| crystal | functional | mixing energy relative to Al and Ni in the Fm-3m structure [meV atom⁻¹] |
|---|---|---|
| L12 AlNi3 | EAM (force field) | -454.0 |